Relaxed structures from a DFT study of a Si vacancy near the interface of pseudomorphic Ge on Si(001)

They can include metastable forms and reference structures, such as a clean host or a free molecule. Learned potentials proposed many of the starting structures, and made any amorphous part.

A periodic cell (Ge120Si119, charge -2), relaxed in r2SCAN:
239
Lattice="12.174 0 0 0 12.174 0 0 0 33.8162" pbc="T T T"
Ge 7.907 0.615 0.706
Ge 11.559 1.832 0.706
Ge 3.038 3.05 0.706
Ge 6.69 4.266 0.706
Ge 10.342 5.484 0.706
Ge 1.821 6.701 0.707
Ge 5.472 7.919 0.706
Ge 9.124 9.137 0.707
Ge 0.603 10.355 0.706
Ge 4.255 11.572 0.706
Ge 12.168 0.007 2.174
Ge 3.647 1.225 2.174
Ge 7.298 2.44 2.174
Ge 10.95 3.658 2.174
Ge 2.429 4.875 2.173
Ge 6.081 6.093 2.172
Ge 9.732 7.311 2.172
Ge 1.212 8.528 2.172
Ge 4.863 9.746 2.173
Ge 8.515 10.964 2.173
Ge 1.821 0.617 3.634
Ge 5.472 1.833 3.636
Ge 9.123 3.049 3.634
Ge 0.602 4.267 3.633
Ge 4.255 5.484 3.633
Ge 7.907 6.703 3.633
Ge 11.559 7.92 3.631
Ge 3.037 9.138 3.633
Ge 6.689 10.356 3.633
Ge 10.342 11.573 3.633
Ge 6.08 0.006 5.098
Ge 9.733 1.224 5.098
Ge 1.212 2.442 5.098
Ge 4.865 3.661 5.099
Ge 8.514 4.876 5.096
Ge 12.166 6.094 5.094
Ge 3.646 7.31 5.095
Ge 7.298 8.53 5.095
Ge 10.952 9.746 5.094
Ge 2.431 10.965 5.096
Ge 7.906 0.616 6.559
Ge 11.559 1.834 6.559
Ge 3.038 3.051 6.56
Ge 6.69 4.272 6.564
Ge 10.34 5.484 6.556
Ge 1.818 6.703 6.555
Ge 5.472 7.921 6.556
Ge 9.126 9.139 6.555
Ge 0.603 10.358 6.556
Ge 4.255 11.57 6.563
Ge 12.168 0.008 8.022
Ge 3.646 1.224 8.024
Ge 7.299 2.443 8.024
Ge 10.951 3.66 8.022
Ge 2.426 4.879 8.021
Ge 6.082 6.102 8.026
Ge 9.732 7.311 8.016
Ge 1.212 8.531 8.016
Ge 4.862 9.741 8.025
Ge 8.519 10.963 8.02
Ge 1.819 0.617 9.486
Ge 5.473 1.834 9.487
Ge 9.125 3.052 9.485
Ge 0.603 4.265 9.486
Ge 4.251 5.491 9.481
Ge 7.909 6.715 9.489
Ge 11.559 7.921 9.473
Ge 3.035 9.129 9.488
Ge 6.694 10.351 9.481
Ge 10.341 11.578 9.486
Ge 6.088 0.002 10.943
Ge 4.859 3.666 10.943
Ge 8.517 4.885 10.942
Ge 12.168 6.1 10.938
Ge 10.951 9.743 10.938
Ge 2.427 10.958 10.943
Ge 9.741 1.231 10.953
Ge 1.204 2.438 10.953
Ge 3.634 7.302 10.961
Ge 7.312 8.543 10.964
Ge 7.909 0.621 12.411
Ge 11.56 1.835 12.43
Ge 3.037 3.048 12.41
Ge 6.687 4.274 12.4
Ge 10.344 5.499 12.398
Ge 1.808 6.672 12.429
Ge 5.472 7.922 12.407
Ge 9.138 9.175 12.432
Ge 0.6 10.345 12.4
Ge 4.259 11.568 12.399
Ge 3.651 1.216 13.86
Ge 7.298 2.453 13.863
Ge 10.938 3.685 13.87
Ge 2.369 4.823 13.909
Ge 6.063 6.089 13.868
Ge 9.734 7.324 13.868
Ge 1.211 8.519 13.868
Ge 4.882 9.754 13.87
Ge 8.58 11.024 13.915
Ge 0.006 12.16 13.873
Ge 1.821 0.65 15.329
Ge 5.474 1.834 15.318
Ge 9.129 3.018 15.333
Ge 4.225 5.457 15.319
Ge 7.895 6.71 15.319
Ge 11.559 7.922 15.343
Ge 3.049 9.134 15.32
Ge 6.721 10.385 15.32
Ge 0.573 4.118 15.419
Ge 10.376 11.733 15.431
Ge 6.197 0.057 16.792
Ge 4.75 3.61 16.79
Ge 8.481 4.867 16.76
Ge 12.125 6.038 16.78
Ge 3.631 7.294 16.776
Ge 7.313 8.547 16.776
Ge 10.994 9.804 16.782
Ge 2.462 10.976 16.763
Ge 10.145 1.53 16.989
Ge 0.809 2.152 16.968
Si 2.849 2.962 18.146
Si 8.098 0.703 18.15
Si 6.634 4.242 18.159
Si 10.319 5.384 18.214
Si 1.786 6.689 18.169
Si 5.472 7.919 18.162
Si 9.158 9.15 18.169
Si 0.624 10.456 18.219
Si 4.311 11.597 18.16
Si 0.026 0.27 19.38
Si 10.908 3.389 19.371
Si 3.632 1.219 19.528
Si 7.308 2.444 19.529
Si 2.364 4.83 19.505
Si 6.058 6.08 19.512
Si 9.736 7.285 19.499
Si 1.208 8.553 19.499
Si 4.885 9.757 19.513
Si 8.58 11.007 19.508
Si 0.495 4.193 20.794
Si 10.448 11.636 20.801
Si 1.805 0.577 20.872
Si 5.47 1.831 20.863
Si 9.137 3.081 20.872
Si 4.216 5.461 20.852
Si 7.901 6.699 20.864
Si 11.559 7.917 20.865
Si 3.043 9.137 20.864
Si 6.728 10.374 20.853
Si 6.085 0.007 22.226
Si 9.736 1.226 22.206
Si 1.208 2.433 22.204
Si 4.858 3.655 22.226
Si 8.506 4.881 22.237
Si 12.155 6.052 22.187
Si 3.639 7.299 22.216
Si 7.305 8.536 22.216
Si 10.962 9.779 22.192
Si 2.439 10.954 22.238
Si 7.919 0.614 23.577
Si 11.559 1.83 23.575
Si 3.024 3.048 23.576
Si 6.682 4.272 23.59
Si 10.341 5.488 23.583
Si 1.802 6.685 23.564
Si 5.472 7.917 23.573
Si 9.141 9.147 23.567
Si 0.604 10.346 23.584
Si 4.263 11.563 23.591
Si 12.168 0.005 24.94
Si 3.645 1.223 24.94
Si 7.3 2.439 24.94
Si 10.95 3.656 24.94
Si 2.426 4.875 24.941
Si 6.076 6.097 24.948
Si 9.737 7.318 24.938
Si 1.207 8.515 24.937
Si 4.869 9.738 24.949
Si 8.517 10.96 24.941
Si 1.819 0.612 26.304
Si 5.472 1.831 26.302
Si 9.125 3.049 26.304
Si 0.601 4.266 26.304
Si 4.249 5.488 26.307
Si 7.91 6.704 26.302
Si 11.559 7.917 26.307
Si 3.034 9.13 26.301
Si 6.696 10.347 26.308
Si 10.343 11.569 26.304
Si 6.081 0.003 27.665
Si 9.733 1.222 27.667
Si 1.212 2.44 27.666
Si 4.864 3.658 27.665
Si 8.516 4.876 27.665
Si 12.167 6.091 27.669
Si 3.643 7.311 27.672
Si 7.303 8.524 27.673
Si 10.952 9.745 27.669
Si 2.429 10.959 27.665
Si 7.907 0.613 29.029
Si 11.559 1.831 29.029
Si 3.038 3.049 29.029
Si 6.69 4.267 29.029
Si 10.341 5.483 29.031
Si 1.818 6.701 29.034
Si 5.472 7.918 29.031
Si 9.128 9.134 29.034
Si 0.604 10.353 29.031
Si 4.255 11.568 29.028
Si 12.169 0.006 30.393
Si 3.647 1.222 30.391
Si 7.298 2.44 30.392
Si 10.95 3.657 30.393
Si 2.429 4.874 30.394
Si 6.081 6.092 30.394
Si 9.735 7.309 30.396
Si 1.211 8.528 30.396
Si 4.864 9.745 30.393
Si 8.516 10.962 30.394
Si 1.821 0.615 31.757
Si 5.472 1.831 31.756
Si 9.124 3.048 31.757
Si 0.603 4.266 31.757
Si 4.255 5.483 31.758
Si 7.907 6.701 31.758
Si 11.56 7.919 31.76
Si 3.038 9.136 31.758
Si 6.69 10.354 31.757
Si 10.342 11.571 31.757
Si 6.081 0.006 33.115
Si 9.733 1.223 33.116
Si 1.212 2.44 33.116
Si 4.864 3.657 33.116
Si 8.516 4.874 33.116
Si 12.169 6.092 33.117
Si 3.647 7.31 33.116
Si 7.298 8.528 33.116
Si 10.95 9.745 33.117
Si 2.429 10.963 33.116

A periodic cell (Ge120Si119), relaxed in r2SCAN:
239
Lattice="12.174 0 0 0 12.174 0 0 0 33.8162" pbc="T T T"
Ge 7.911 0.609 0.71
Ge 11.564 1.827 0.709
Ge 3.042 3.046 0.709
Ge 6.694 4.262 0.709
Ge 10.347 5.478 0.706
Ge 1.823 6.697 0.706
Ge 5.476 7.913 0.709
Ge 9.128 9.129 0.709
Ge 0.606 10.347 0.709
Ge 4.259 11.565 0.71
Ge 12.172 0 2.177
Ge 3.65 1.219 2.177
Ge 7.302 2.436 2.177
Ge 10.955 3.653 2.176
Ge 2.431 4.872 2.177
Ge 6.085 6.087 2.177
Ge 9.739 7.303 2.177
Ge 1.215 8.521 2.176
Ge 4.868 9.739 2.177
Ge 8.52 10.956 2.177
Ge 1.824 0.61 3.638
Ge 5.476 1.828 3.639
Ge 9.129 3.045 3.638
Ge 0.605 4.263 3.639
Ge 4.258 5.479 3.638
Ge 7.912 6.695 3.638
Ge 11.565 7.912 3.639
Ge 3.041 9.13 3.638
Ge 6.694 10.347 3.639
Ge 10.346 11.565 3.638
Ge 6.085 0.001 5.102
Ge 9.739 1.219 5.101
Ge 1.217 2.437 5.102
Ge 4.869 3.655 5.104
Ge 8.52 4.87 5.104
Ge 12.172 6.088 5.108
Ge 3.65 7.305 5.104
Ge 7.302 8.521 5.104
Ge 10.954 9.738 5.102
Ge 2.432 10.956 5.102
Ge 7.912 0.612 6.564
Ge 11.565 1.829 6.564
Ge 3.043 3.045 6.567
Ge 6.695 4.263 6.568
Ge 10.343 5.482 6.57
Ge 1.828 6.693 6.57
Ge 5.476 7.912 6.568
Ge 9.127 9.13 6.566
Ge 0.606 10.347 6.564
Ge 4.259 11.564 6.564
Ge 12.172 0.001 8.027
Ge 3.652 1.217 8.028
Ge 7.306 2.436 8.032
Ge 10.959 3.656 8.031
Ge 2.442 4.868 8.04
Ge 6.085 6.088 8.038
Ge 9.729 7.307 8.04
Ge 1.212 8.52 8.031
Ge 4.866 9.739 8.032
Ge 8.519 10.958 8.028
Ge 1.826 0.608 9.489
Ge 5.479 1.822 9.493
Ge 9.134 3.047 9.493
Ge 0.611 4.263 9.497
Ge 4.27 5.469 9.51
Ge 7.901 6.706 9.51
Ge 11.56 7.913 9.497
Ge 3.037 9.128 9.493
Ge 6.693 10.353 9.493
Ge 10.345 11.567 9.488
Ge 6.086 0.001 10.964
Ge 9.743 1.218 10.956
Ge 1.218 2.433 10.957
Ge 4.886 3.635 10.977
Ge 8.524 4.872 10.962
Ge 12.172 6.088 10.967
Ge 3.647 7.304 10.961
Ge 7.285 8.54 10.977
Ge 10.953 9.743 10.957
Ge 2.428 10.957 10.956
Ge 7.92 0.609 12.421
Ge 11.57 1.819 12.421
Ge 3.043 3.034 12.425
Ge 6.724 4.238 12.441
Ge 10.347 5.478 12.431
Ge 1.824 6.698 12.43
Ge 5.447 7.938 12.44
Ge 9.128 9.142 12.425
Ge 0.601 10.357 12.42
Ge 4.252 11.566 12.421
Ge 12.173 0.001 13.902
Ge 3.645 1.208 13.898
Ge 7.364 2.413 13.928
Ge 10.957 3.639 13.89
Ge 2.434 4.862 13.884
Ge 6.085 6.088 13.854
Ge 9.737 7.314 13.885
Ge 1.213 8.536 13.891
Ge 4.807 9.762 13.929
Ge 8.526 10.967 13.898
Ge 5.49 1.829 15.329
Ge 0.604 4.255 15.341
Ge 4.262 5.506 15.314
Ge 7.908 6.67 15.314
Ge 11.567 7.921 15.342
Ge 6.681 10.346 15.329
Ge 1.817 0.609 15.38
Ge 9.219 2.973 15.428
Ge 2.952 9.202 15.428
Ge 10.355 11.566 15.38
Ge 6.086 0 16.793
Ge 1.221 2.447 16.84
Ge 4.904 3.687 16.763
Ge 8.546 4.852 16.788
Ge 12.172 6.088 16.785
Ge 3.625 7.323 16.788
Ge 7.267 8.488 16.763
Ge 10.95 9.73 16.842
Ge 9.924 1.163 16.984
Ge 2.247 11.012 16.985
Si 7.944 0.579 18.2
Si 3.085 3.102 18.154
Si 6.718 4.259 18.184
Si 10.369 5.447 18.181
Si 1.802 6.729 18.181
Si 5.453 7.916 18.184
Si 9.086 9.074 18.156
Si 4.227 11.596 18.199
Si 11.859 1.673 18.506
Si 0.313 10.504 18.51
Si 3.636 1.275 19.52
Si 7.318 2.421 19.527
Si 11.01 3.623 19.54
Si 2.432 4.904 19.532
Si 6.085 6.087 19.527
Si 9.739 7.271 19.533
Si 1.16 8.553 19.542
Si 4.852 9.754 19.528
Si 8.534 10.9 19.521
Si 1.606 0.756 20.604
Si 10.566 11.415 20.605
Si 5.476 1.842 20.883
Si 9.167 3.008 20.871
Si 0.615 4.302 20.909
Si 4.257 5.503 20.889
Si 7.914 6.671 20.889
Si 11.555 7.872 20.911
Si 3.004 9.166 20.872
Si 6.695 10.332 20.884
Si 9.864 1.101 22.069
Si 2.307 11.073 22.07
Si 6.085 0 22.218
Si 1.224 2.445 22.199
Si 4.875 3.668 22.239
Si 8.536 4.837 22.235
Si 3.635 7.337 22.236
Si 7.296 8.506 22.239
Si 10.946 9.728 22.201
Si 12.172 6.087 22.277
Si 7.986 0.575 23.497
Si 11.572 1.807 23.544
Si 0.599 10.367 23.544
Si 4.185 11.599 23.498
Si 3.046 3.045 23.578
Si 6.706 4.257 23.594
Si 10.342 5.464 23.608
Si 1.829 6.71 23.608
Si 5.465 7.917 23.595
Si 9.123 9.128 23.579
Si 12.172 0 24.931
Si 3.647 1.216 24.93
Si 7.345 2.402 24.899
Si 10.954 3.623 24.934
Si 2.433 4.867 24.945
Si 9.737 7.306 24.946
Si 1.216 8.551 24.934
Si 4.825 9.772 24.899
Si 8.523 10.958 24.93
Si 6.085 6.087 24.95
Si 1.823 0.608 26.298
Si 5.5 1.808 26.27
Si 9.132 3.032 26.301
Si 0.604 4.25 26.298
Si 4.261 5.471 26.307
Si 7.909 6.702 26.308
Si 11.566 7.924 26.298
Si 3.039 9.142 26.301
Si 6.67 10.366 26.27
Si 10.347 11.567 26.298
Si 4.883 3.637 27.649
Si 7.286 8.537 27.648
Si 6.085 0 27.661
Si 9.739 1.213 27.669
Si 1.219 2.431 27.666
Si 8.521 4.866 27.66
Si 12.172 6.087 27.654
Si 3.649 7.307 27.66
Si 10.951 9.743 27.666
Si 2.432 10.961 27.669
Si 7.91 0.606 29.029
Si 11.566 1.825 29.03
Si 3.053 3.037 29.02
Si 6.697 4.257 29.025
Si 10.347 5.479 29.022
Si 1.823 6.695 29.022
Si 5.473 7.917 29.024
Si 9.117 9.137 29.02
Si 0.604 10.349 29.03
Si 4.259 11.568 29.029
Si 12.172 0 30.396
Si 3.653 1.218 30.395
Si 7.304 2.434 30.393
Si 10.957 3.654 30.39
Si 2.44 4.867 30.383
Si 6.085 6.087 30.386
Si 9.73 7.307 30.383
Si 1.213 8.52 30.39
Si 4.866 9.74 30.393
Si 8.517 10.957 30.395
Si 1.825 0.609 31.759
Si 5.478 1.827 31.76
Si 9.131 3.044 31.756
Si 0.612 4.261 31.752
Si 4.26 5.479 31.754
Si 7.91 6.695 31.753
Si 11.558 7.914 31.752
Si 3.039 9.13 31.757
Si 6.692 10.347 31.759
Si 10.345 11.565 31.759
Si 6.085 0 33.119
Si 9.737 1.218 33.118
Si 1.216 2.436 33.117
Si 4.868 3.654 33.117
Si 8.52 4.87 33.115
Si 12.172 6.087 33.111
Si 3.65 7.304 33.116
Si 7.302 8.52 33.117
Si 10.953 9.738 33.117
Si 2.433 10.956 33.118

A periodic cell (Ge120Si119, charge -4), relaxed in r2SCAN:
239
Lattice="12.174 0 0 0 12.174 0 0 0 33.8162" pbc="T T T"
Ge 7.923 0.605 0.707
Ge 11.574 1.823 0.705
Ge 3.053 3.039 0.705
Ge 6.705 4.258 0.706
Ge 10.356 5.475 0.707
Ge 1.834 6.693 0.703
Ge 5.487 7.911 0.706
Ge 9.14 9.128 0.705
Ge 0.617 10.345 0.707
Ge 4.269 11.563 0.705
Ge 3.661 1.214 2.175
Ge 7.313 2.431 2.173
Ge 10.966 3.65 2.174
Ge 2.444 4.866 2.171
Ge 6.096 6.085 2.174
Ge 9.748 7.302 2.173
Ge 1.228 8.519 2.175
Ge 4.878 9.738 2.174
Ge 8.532 10.954 2.176
Ge 0.007 12.171 2.175
Ge 1.834 0.607 3.634
Ge 5.488 1.823 3.634
Ge 9.139 3.042 3.633
Ge 0.62 4.258 3.632
Ge 4.268 5.478 3.631
Ge 7.923 6.695 3.633
Ge 11.575 7.912 3.632
Ge 3.054 9.13 3.635
Ge 6.705 10.347 3.633
Ge 10.357 11.564 3.638
Ge 9.749 1.219 5.099
Ge 1.226 2.433 5.096
Ge 4.877 3.651 5.093
Ge 8.532 4.87 5.095
Ge 0.013 6.084 5.091
Ge 3.665 7.304 5.096
Ge 7.314 8.52 5.096
Ge 10.968 9.736 5.098
Ge 2.444 10.955 5.098
Ge 6.097 12.172 5.098
Ge 7.924 0.608 6.561
Ge 11.575 1.829 6.563
Ge 3.054 3.04 6.557
Ge 6.703 4.264 6.553
Ge 10.362 5.475 6.552
Ge 1.837 6.699 6.555
Ge 5.49 7.913 6.561
Ge 9.142 9.127 6.558
Ge 0.619 10.346 6.561
Ge 4.271 11.565 6.56
Ge 0.012 0.001 8.023
Ge 3.66 1.216 8.024
Ge 7.312 2.44 8.016
Ge 10.972 3.66 8.027
Ge 2.447 4.87 8.013
Ge 6.095 6.085 8.024
Ge 9.755 7.297 8.017
Ge 1.232 8.521 8.025
Ge 4.878 9.738 8.023
Ge 8.535 10.953 8.021
Ge 1.837 0.605 9.489
Ge 5.491 1.826 9.481
Ge 9.138 3.047 9.479
Ge 0.627 4.278 9.485
Ge 4.267 5.47 9.483
Ge 7.93 6.691 9.479
Ge 11.576 7.914 9.484
Ge 3.055 9.134 9.49
Ge 6.708 10.347 9.481
Ge 10.361 11.563 9.485
Ge 9.748 1.221 10.939
Ge 1.226 2.446 10.936
Ge 3.663 7.296 10.944
Ge 7.32 8.517 10.937
Ge 10.983 9.74 10.95
Ge 6.088 12.17 10.943
Ge 4.866 3.641 10.953
Ge 8.533 4.869 10.953
Ge 0.036 6.109 10.964
Ge 2.446 10.958 10.96
Ge 7.923 0.601 12.396
Ge 11.577 1.822 12.394
Ge 3.047 3.008 12.422
Ge 6.699 4.251 12.411
Ge 10.37 5.486 12.406
Ge 5.492 7.917 12.394
Ge 9.146 9.136 12.399
Ge 0.62 10.354 12.432
Ge 4.28 11.563 12.423
Ge 1.851 6.751 12.45
Ge 0.098 0.054 13.88
Ge 3.529 1.148 13.913
Ge 7.279 2.408 13.869
Ge 10.968 3.647 13.856
Ge 2.446 4.868 13.852
Ge 6.098 6.091 13.86
Ge 9.792 7.325 13.867
Ge 4.806 9.693 13.876
Ge 8.537 10.956 13.867
Ge 1.375 8.617 13.951
Ge 5.417 1.781 15.299
Ge 9.128 3.021 15.305
Ge 0.638 4.202 15.325
Ge 4.253 5.525 15.327
Ge 7.943 6.712 15.305
Ge 11.65 7.948 15.307
Ge 6.673 10.347 15.281
Ge 10.404 11.563 15.281
Ge 1.915 0.169 15.529
Ge 3.03 9.588 15.568
Ge 1.233 2.279 16.7
Ge 3.65 7.44 16.708
Ge 9.705 1.175 16.765
Ge 4.844 3.641 16.752
Ge 8.531 4.865 16.757
Ge 0.048 6.082 16.753
Ge 7.355 8.554 16.765
Ge 11.149 9.807 16.783
Ge 5.894 12.088 16.787
Si 3.893 11.342 18.04
Si 7.819 0.564 18.124
Si 3.01 2.987 18.146
Si 6.688 4.247 18.146
Si 10.373 5.482 18.146
Si 9.237 9.165 18.129
Ge 1.038 10.548 18.072
Si 11.562 1.81 18.158
Si 1.88 6.716 18.155
Si 5.497 7.915 18.156
Si 3.616 1.107 19.443
Si 0.008 0 19.527
Si 7.287 2.406 19.491
Si 10.959 3.645 19.495
Si 2.446 4.85 19.485
Si 6.101 6.081 19.497
Si 9.77 7.319 19.493
Si 1.266 8.562 19.487
Si 4.853 9.744 19.495
Si 8.525 10.951 19.495
Si 5.44 1.779 20.817
Si 11.607 7.927 20.84
Si 6.694 10.331 20.848
Si 1.819 0.624 20.886
Si 9.127 3.029 20.851
Si 0.618 4.258 20.858
Si 4.269 5.461 20.857
Si 7.933 6.694 20.852
Si 3.068 9.096 20.889
Si 10.348 11.57 20.861
Si 9.74 1.213 22.227
Si 1.226 2.443 22.24
Si 4.871 3.619 22.2
Si 8.53 4.861 22.213
Si 0.01 6.091 22.211
Si 3.668 7.277 22.241
Si 7.312 8.513 22.218
Si 10.963 9.736 22.213
Si 2.441 10.947 22.218
Si 6.091 12.161 22.209
Si 7.911 0.607 23.58
Si 11.569 1.824 23.588
Si 3.055 3.044 23.591
Si 6.699 4.245 23.568
Si 10.358 5.471 23.576
Si 1.833 6.682 23.589
Si 5.494 7.897 23.59
Si 9.141 9.118 23.577
Si 0.614 10.344 23.581
Si 4.268 11.553 23.579
Si 3.662 1.208 24.943
Si 7.307 2.429 24.945
Si 10.962 3.648 24.946
Si 6.099 6.07 24.942
Si 9.748 7.294 24.943
Si 1.223 8.515 24.943
Si 4.879 9.73 24.943
Si 8.527 10.949 24.935
Si 0.006 12.167 24.945
Si 2.444 4.864 24.957
Si 1.835 0.602 26.307
Si 5.483 1.822 26.309
Si 9.137 3.038 26.306
Si 0.616 4.251 26.312
Si 4.272 5.475 26.312
Si 7.923 6.683 26.305
Si 11.574 7.903 26.307
Si 3.051 9.124 26.306
Si 6.705 10.34 26.304
Si 10.352 11.559 26.303
Si 9.746 1.21 27.668
Si 1.225 2.426 27.671
Si 4.875 3.646 27.674
Si 8.531 4.862 27.672
Si 0.01 6.079 27.672
Si 3.662 7.301 27.671
Si 7.312 8.513 27.667
Si 10.963 9.732 27.666
Si 2.443 10.95 27.668
Si 6.096 12.168 27.667
Si 7.921 0.604 29.031
Si 11.572 1.818 29.031
Si 3.05 3.039 29.034
Si 6.704 4.256 29.033
Si 10.357 5.471 29.034
Si 1.836 6.69 29.032
Si 5.487 7.91 29.033
Si 9.138 9.123 29.029
Si 0.615 10.342 29.029
Si 4.27 11.56 29.03
Si 3.661 1.212 30.395
Si 7.312 2.429 30.395
Si 10.966 3.645 30.396
Si 2.443 4.865 30.398
Si 6.095 6.083 30.395
Si 9.748 7.298 30.395
Si 1.225 8.517 30.394
Si 4.878 9.736 30.396
Si 8.53 10.95 30.392
Si 0.008 12.167 30.395
Si 1.834 0.604 31.759
Si 5.487 1.821 31.759
Si 9.139 3.039 31.759
Si 0.617 4.256 31.762
Si 4.27 5.475 31.76
Si 7.922 6.691 31.759
Si 11.574 7.909 31.759
Si 3.051 9.127 31.759
Si 6.705 10.344 31.759
Si 10.356 11.56 31.758
Si 9.748 1.212 33.115
Si 1.226 2.43 33.115
Si 4.879 3.647 33.115
Si 8.531 4.866 33.116
Si 0.008 6.083 33.115
Si 3.661 7.301 33.115
Si 7.313 8.518 33.116
Si 10.966 9.735 33.115
Si 2.442 10.953 33.115
Si 6.096 12.17 33.116
